Simulation summary

At the HSE06 level, the (010) surface of KNO2 (P21/c) (4.8 Å film) shows a conduction band minimum below the vacuum level of 1.61 eV.
According to PBEsol, a neutral P vacancy (site 3 of 3) in InAl3P3As (Pmm2) (64-atom cell, from the pure elements) has a ΔE_f of 4.21 eV.
At the HSE06 level, Sr2Zr3O8 (110) (C2/m) (11.2 Å thin film) shows a ⟨d_NN⟩ of 2.078 angstrom, a film thickness (nucleus to nucleus) of 9.798 angstrom and a smallest interatomic separation of 1.863 angstrom.
According to r2SCAN, MgS (P42/mnm) has a K_0 of 56 GPa. Experimentally, MgS (Fm-3m) has a bulk modulus of 78.9 GPa.
According to vdW-DF-cx, YHf5N6 (C2/m) has an average DOS within approximately ±0.4 eV of the Fermi level of 0.268 states/eV per atom.
At the HSE06 level, a neutral Te self-interstitial in K2Cd2STe2 (C2/m) (28 atoms per supercell) shows a maximum host-atom displacement of 0.993 angstrom.
At the r2SCAN level, Sc2Al3Ge2 (C2/m) shows an average volume per atom of 17.6 Å³ per atom.
According to PBEsol, a Cd-on-Hg substitution (site 2 of 3) in Hg3Zn2Se5 (Cm) (substitution level 1/9) has an energy of substitution of -0.70 eV.
According to r2SCAN, Al2O3 (100) (Cmc21) (9.7 Å thin film) has a ⟨d_NN⟩ of 1.708 angstrom, a film thickness (nucleus to nucleus) of 8.615 angstrom and a smallest interatomic separation of 1.691 angstrom.
According to r²SCAN+SOC, a neutral Y-on-Cu antisite defect in CaYCu2Ge2 (P-3m1) (24 atoms per supercell) has an average DOS within approximately ±0.4 eV of the Fermi level of 0.342 states/eV per atom.
According to r2SCAN, a Ge-on-Sb substitution (site 5 of 6) in In3Ga2AlSb6 (Pmm2) (substitution level 1/12) has a unit cell dimension a of 4.455 angstrom, a b-axis length of 4.421 angstrom, a length of lattice vector c of 19.16 angstrom, an average distance from the impurity site to the 4 nearest atoms of 2.582 angstrom and a relative change in volume per atom of -1.815 %.
At the r2SCAN level, a neutral vanadium-on-In antisite defect (site 1 of 2) in ZnIn2VO6 (P1) (30-atom supercell, referenced to the pure elements) shows a ΔE_f of -1.97 eV.
According to r2SCAN, VIr3 (0001) (P63/mmc) (6.5 Å thin film) has a surface formation energy of 2.79 J m-2.
According to WC, VCr2Mn (F-43m) (remark: doubtful) has an average DOS within approximately ±0.2 eV of the Fermi level of 0.470 states/eV per atom, a ⟨v_F⟩ of 2.658 10⁵ m/s and a maximum site-projected spin moment of 1.706 μ_B.
At the r2SCAN level, a Sr-on-Ba substitution in BaMgAg2In (I-4m2) (substitution level 1/5) shows an average DOS within approximately ±0.4 eV of the Fermi level of 0.539 states/eV per atom.
According to r2SCAN, RuAgO4 (P-1) has a unit cell dimension a of 4.938 angstrom, a b-axis length of 5.318 angstrom, a length of lattice vector c of 6.379 angstrom, a mass density of 6.084 g cm⁻³, a ⟨d_NN⟩ of 1.813 angstrom and a smallest interatomic separation of 1.399 angstrom.
According to rVV10, Hf2TiTe9 (P-1) has a mean nearest-neighbour (NN) distance of titanium for a coordination number of 8 of 2.981 angstrom.
According to r2SCAN, Nb3Ni5Sb5 (100) (C2) (4.6 Å thin film) has a vacuum work function of 4.36 eV.
At the HSE06 level, a 2D slab of CoSe (R-3m) (2 ML) shows a vacuum work function of 4.53 eV.
According to HSE06, Ag3SnSe3 (R-3) has an average DOS within approximately ±0.4 eV of the Fermi level of 0.251 states/eV per atom.
According to MS-PBEl, a Pb-on-Sb substitution in Ba6PtSb2 (P31m) (substitution level 1/6) has an average DOS within approximately ±0.4 eV of the Fermi level of 0.834 states/eV per atom.
According to PBEsol, K5HBr4 (I4/mmm) has a Hill-averaged shear modulus G_H of 8.31 GPa, a Young's modulus (Voigt–Reuss–Hill average) of 21.03 GPa, an elastic stiffness c11 of 25.48 GPa, an elastic stiffness c12 of 14.93 GPa and an elastic stiffness c13 of 4.66 GPa.
According to GW (G₀W₀@PBEsol), CdZnS2 (010) (Pmc21) (6.9 Å thin film) has a computed lowest direct bandgap of 3.620 eV.
At the HSEsol level, a 2D slab of Hf3S3Se2Te shows a computed largest eigenvalue gap in the neighborhood of the Fermi level of 1.204 eV and a computed highest occupied to lowest unoccupied eigenvalue gap of 1.204 eV.